| Compound | Symmetry | Case | Functional | Remark | Result |
|---|---|---|---|---|---|
| C10H16N2O2 | P-1 | at 0.5 GPa | rVV10 | doubtful: the cell isn't fully relaxed | wavenumber of the lowest-lying optical phonon at the Brillouin zone centre (negative if imaginary) 76.25 cm^-1 |
| InAlW2O8 | P-3m1 | - | PBEsol | - | wavenumber of the lowest-lying optical phonon at the Brillouin zone centre (negative if imaginary) 31.78 cm^-1; orientationally averaged electronic relative permittivity εr,∞ 3.494; onset of the high-absorption region (α ≥ 10/μm) 3.883 eV; reflectance at 589 nm 13.62 %; refractive index at 589 nm 2.170; imaginary part of the refractive index at 589 nm 0.000 |
| CuAg3C4N4S4 | P1 | - | PET-OMAD-S (machine-learned potential) | - | wavenumber of the lowest-lying optical phonon at the Brillouin zone centre (negative if imaginary) 22.16 cm^-1 |
| Ag2ZnSnOTe3 | Cm | - | MACE-MPA-0 (machine-learned potential) | - | wavenumber of the lowest-lying optical phonon at the Brillouin zone centre (negative if imaginary) 43.42 cm^-1 |
| K3MgZn2Sb3O12 | C2 | - | SevenNet-l3i5 (machine-learned potential) | - | wavenumber of the lowest-lying optical phonon at the Brillouin zone centre (negative if imaginary) 37.59 cm^-1 |
| alpha-tetrathiafulvalene (C6H4S4) | P21/c | at 2 GPa | rVV10 | - | wavenumber of the lowest-lying optical phonon at the Brillouin zone centre (negative if imaginary) 52.13 cm^-1 |
| PbFI | - | sheet, +2% uniaxial strain in its plane, at right angles to a shortest lattice vector, other dimensions held | SevenNet-0 (machine-learned potential) | - | wavenumber of the lowest-lying optical phonon at the Brillouin zone centre (negative if imaginary) 29.15 cm^-1 |
| Li2MgCdN2 | R3m | - | PET-OMat-S (machine-learned potential) | - | wavenumber of the lowest-lying optical phonon at the Brillouin zone centre (negative if imaginary) 156.7 cm^-1 |